Computed values

Task: estimate the transition-state theory on HSE06-D3(BJ)//r2SCAN+rVV10 result for the etch step (*Ge)(*GeH)2GeF + HF(g) + HF(g) → (*GeH)2GeF2 + *GeH + HF(g) (HF breaking the Ge-Ge back bond, with a second HF as the proton's relay) on slab of Ge(110) whose top-layer atoms are each capped with one H (1.36 nm² cell) (remark: r2SCAN+rVV10 missed its lab check on barriers; the relay never takes the proton).
Answer: log10 of the rate constant in s⁻¹ for reaction from the adsorbed state at 25 °C -20.1, log10 of the rate constant in s⁻¹ for reaction from the adsorbed state at 250 °C -6.2 and log10 of the rate constant in s⁻¹ for reaction from the adsorbed state at 600 °C 1.1

Task: estimate the transition-state theory on r2SCAN+rVV10 result for the reaction O-H* + O-Sn(OH)3* → (O)2Sn(OH)2* + H2O (condensation; following O-H* + SnCl4 → O-SnCl3* + HCl and then O-SnCl3* + H2O → O-SnCl2(OH)* + HCl and then O-SnCl2(OH)* + H2O → O-SnCl(OH)2* + HCl and then O-SnCl(OH)2* + H2O → O-Sn(OH)3* + HCl; the grafted Sn is bonded to one O and two OH of the surface) on hydroxylated α-Al$_{2}$O$_{3}$(0001) (15.3 bridging OH nm⁻²) (1.37 nm² cell) (remark: not checked against measurements; a higher saddle may lie on the way; the products lie above the transition state).
Answer: decadic logarithm of the unimolecular rate constant in s⁻¹ for barrier crossing at 100 °C 5.2, decadic logarithm of the unimolecular rate constant in s⁻¹ for barrier crossing at 200 °C 6.7, decadic logarithm of the unimolecular rate constant in s⁻¹ for barrier crossing at 300 °C 7.7 and decadic logarithm of the unimolecular rate constant in s⁻¹ for barrier crossing at 400 °C 8.3

Task: estimate the transition-state theory on RPBE//r2SCAN+rVV10 result for the reaction O-H* + O-ZnEt* → (O)2Zn* + C2H6 (later ligand exchange; following O-H* + ZnEt2 → O-ZnEt* + C2H6; the grafted Zn is bonded to one O and one OH of the surface) on bixbyite-structure In$_{2}$O$_{3}$(111) surface hydroxylated with 3.4 bridge-bonded OH per nm² (1.78 nm² cell) (remark: r2SCAN+rVV10 missed its lab check on barriers; may be largely strain).
Answer: common logarithm of the reaction rate constant over the barrier (s⁻¹) at T = 100 °C -9.6, common logarithm of the reaction rate constant over the barrier (s⁻¹) at T = 200 °C -4.9, common logarithm of the reaction rate constant over the barrier (s⁻¹) at T = 300 °C -1.9 and common logarithm of the reaction rate constant over the barrier (s⁻¹) at T = 400 °C 0.2

Task: estimate the transition-state theory on RPBE//r2SCAN+rVV10 result for the reaction Cl* + H* → HCl(g) (recombinative desorption) at two top atoms that face each other across a trough (In-Cl and As-H) on otherwise clean InAs(110) (1.57 nm² cell) (remark: r2SCAN+rVV10 missed its lab check on barriers; the products lie above the transition state).
Answer: common logarithm of the reaction rate constant over the barrier (s⁻¹) at T = 400 °C 9.5, common logarithm of the reaction rate constant over the barrier (s⁻¹) at T = 550 °C 10.0 and common logarithm of the reaction rate constant over the barrier (s⁻¹) at T = 700 °C 10.4

Q: What does transition-state theory on r2SCAN+rVV10 give for the etch step (*Si)2(*SiH)GeF + HF(g) → (*Si)2GeF2 + *SiH2 (HF breaking the Ge-Si dimer bond) on 2×1-reconstructed Si$_{0.5}$Ge$_{0.5}$(100) surface, one H per dimer atom (at a site where one Ge atom starts bonded to F at 1.76, Si at 2.40, Si at 2.41, Si at 2.45 Å, 1.22 nm² cell) (remark: this method missed its lab check on barriers; one random arrangement of the alloy)?
A: The log10 of the rate constant (s⁻¹) from the adsorbed state at 25 °C is -13.5, the log10 of the rate constant (s⁻¹) from the adsorbed state at 250 °C is -2.2 and the log10 of the rate constant (s⁻¹) from the adsorbed state at 600 °C is 3.8.

Task: estimate the transition-state theory on r2SCAN+rVV10 result for the reaction O-SiMe2Cl* + H2O → O-SiMe2(OH)* + HCl (co-reactant's ligand exchange; following O-H* + SiMe2Cl2 → O-SiMe2Cl* + HCl; the grafted Si is bonded to one O of the surface) on amorphous SiO2 with 4.1 OH per nm² (1.45 nm² cell) (remark: this method missed its lab check on barriers; one patch of a glass that a learned potential made).
Answer: log10 of the rate constant (s⁻¹) for reaction from the adsorbed state at 300 °C 1.5 and log10 of the rate constant (s⁻¹) for reaction from the adsorbed state at 400 °C 2.6

Q: What does transition-state theory on rev-vdW-DF2//r2SCAN+rVV10 give for the reaction H* + H* → H2(g) (recombinative desorption) at two top atoms that face each other across a trough (Al-H and N-H) on otherwise uncovered (10$\bar{1}$0) surface of AlN (1.23 nm² cell) (remark: r2SCAN+rVV10 missed its lab check on barriers; the products lie above the transition state)?
A: The common logarithm of the reaction rate constant over the barrier (s⁻¹) at T = 1100 °C is 9.3, the common logarithm of the reaction rate constant over the barrier (s⁻¹) at T = 1350 °C is 9.9 and the common logarithm of the reaction rate constant over the barrier (s⁻¹) at T = 1600 °C is 10.3.

Q: What does transition-state theory on HSE06-D3(BJ)//r2SCAN+rVV10 give for the etch step (*Si)SiF3 + Br(g) → *Si• + SiBrF3(g) (Br• breaking the last Si-Si back bond; once the site has reacted with 2 F2) on Si(111) whose top-layer Si atoms each carry one F (1.15 nm² cell) (remark: this method missed its lab check on barriers; an adsorbed atom starts beneath the surface; its electronic state is in doubt; semilocal DFT tends to lower or remove radicals' barriers)?
A: The log10 of the rate constant (s⁻¹) from the adsorbed state at 25 °C is 3.8.

Q: What does transition-state theory on r2SCAN+rVV10 give for the etch step *TaF + *F → TaF2(g) (the Ta is an adatom, and takes F from the terrace) on Ta(110) with 0.8×10¹⁴ F/cm² on its terrace (1.23 nm² cell) (remark: not checked against measurements; a higher saddle may lie on the way; the products lie above the transition state)?
A: The log10(k [s⁻¹]) of the activated step at 25 °C is 0.1, the log10(k [s⁻¹]) of the activated step at 250 °C is 5.3 and the log10(k [s⁻¹]) of the activated step at 600 °C is 8.0.

Q: What does transition-state theory on rev-vdW-DF2//r2SCAN+rVV10 give for the ligand transfer F* + Si(CH3)4 → CH3* + SiF(CH3)3, which hands CH3 to the added Zr atom (originally bonded to 6 F) on β-ZrF$_{4}$(100) with one additional formula unit of ZrF$_{4}$ (1.54 nm² cell) (remark: r2SCAN+rVV10 missed its lab check on barriers; a lower path may exist)?
A: The log10 of the rate constant (s⁻¹) from the adsorbed state at 150 °C is -5.9, the log10 of the rate constant (s⁻¹) from the adsorbed state at 250 °C is -2.6 and the log10 of the rate constant (s⁻¹) from the adsorbed state at 350 °C is -0.4.

Q: What does transition-state theory on RPBE//r2SCAN+rVV10 give for the reaction C5H5* → C5H4* + H* (ligand's decomposition on a metal; following CpH → C5H5* + H) on uncovered W(110) surface (1.13 nm² cell)?
A: The common logarithm of the reaction rate constant over the barrier (s⁻¹) at T = 100 °C is 2.8, the common logarithm of the reaction rate constant over the barrier (s⁻¹) at T = 200 °C is 5.0, the common logarithm of the reaction rate constant over the barrier (s⁻¹) at T = 300 °C is 6.5 and the common logarithm of the reaction rate constant over the barrier (s⁻¹) at T = 400 °C is 7.6.

Task: estimate the transition-state theory on r2SCAN+rVV10 result for the reaction O-H* + HfCp(NMe2)3 → O-Hf(C5H5)(NMe2)2* + HNMe2 (first ligand exchange) on hydroxylated hexagonal La2O3(0001), with 10.0 OH per nm² (1.20 nm² cell) (remark: this method missed its lab check on barriers).
Answer: log10 of the rate constant (s⁻¹) for reaction from the adsorbed state at 100 °C 10.4, log10 of the rate constant (s⁻¹) for reaction from the adsorbed state at 200 °C 11.0, log10 of the rate constant (s⁻¹) for reaction from the adsorbed state at 300 °C 11.4 and log10 of the rate constant (s⁻¹) for reaction from the adsorbed state at 400 °C 11.7

Task: estimate the transition-state theory on HSE06-D3(BJ)//r2SCAN+rVV10 result for the ligand transfer Cl* + Hdmae → dmae* + HCl (dmae = 2-dimethylaminoethoxide), which hands dmae to a top Ni atom (originally bonded to 5 Cl) on NiCl$_{2}$ surface with (10$\bar{1}$4) orientation (1.44 nm² cell) (remark: r2SCAN+rVV10 missed its lab check on barriers; a higher saddle may lie on the way; a lower path may exist; the barrier may be largely the molecule's release from another site).
Answer: log10 of the rate constant (s⁻¹) from the adsorbed state at 150 °C -5.8, log10 of the rate constant (s⁻¹) from the adsorbed state at 250 °C -2.2 and log10 of the rate constant (s⁻¹) from the adsorbed state at 350 °C 0.2

Q: What does transition-state theory on r2SCAN+rVV10 give for the reaction O-Ti(NMe2)3* → O-TiH(NMe2)2* + MeN=CH2 (β-hydride elimination; following O-H* + Ti(NMe2)4 → O-Ti(NMe2)3* + HNMe2; the grafted Ti is bonded to one O of the surface) on hydroxylated TiO$_{2}$ (anatase) (001), 4.7 terminal OH/nm^2 (1.28 nm² cell) (remark: not checked against measurements; the products lie above the transition state; the saddle may be that of another motion; the starting surface has a lower form)?
A: The common logarithm of the reaction rate constant over the barrier (s⁻¹) at T = 100 °C is -14.3, the common logarithm of the reaction rate constant over the barrier (s⁻¹) at T = 200 °C is -8.5, the common logarithm of the reaction rate constant over the barrier (s⁻¹) at T = 300 °C is -4.7 and the common logarithm of the reaction rate constant over the barrier (s⁻¹) at T = 400 °C is -2.0.

Task: estimate the transition-state theory on r2SCAN+rVV10 result for the reaction N2H4 → NHNH2* + H* (dissociative adsorption) on bare monoclinic HfO2(-111) (1.31 nm² cell) (remark: this method missed its lab check on barriers; a higher saddle may lie on the way).
Answer: log10 of the rate constant (s⁻¹) for reaction from the adsorbed state at 100 °C 3.0, log10 of the rate constant (s⁻¹) for reaction from the adsorbed state at 200 °C 5.1, log10 of the rate constant (s⁻¹) for reaction from the adsorbed state at 300 °C 6.5 and log10 of the rate constant (s⁻¹) for reaction from the adsorbed state at 400 °C 7.5

Q: What does transition-state theory on RPBE//r2SCAN+rVV10 give for the reaction OMe* → O* + CH3* (ligand's decomposition on a metal; following MeOH → OMe* + H) on uncovered Ir(111) surface (1.02 nm² cell) (remark: not checked against measurements)?
A: The log k (base 10, s⁻¹) relative to the beginning of the reaction pathway, T = 100 °C is -5.0, the log k (base 10, s⁻¹) relative to the beginning of the reaction pathway, T = 200 °C is -1.2, the log k (base 10, s⁻¹) relative to the beginning of the reaction pathway, T = 300 °C is 1.3 and the log k (base 10, s⁻¹) relative to the beginning of the reaction pathway, T = 400 °C is 3.1.